| formula | symmetry | system | method | surface energy [J/m2] |
|---|---|---|---|---|
| B2 NiAl | Pm-3m | (110) face, 12.2 Å film | MEAM (force field) | 1.65 |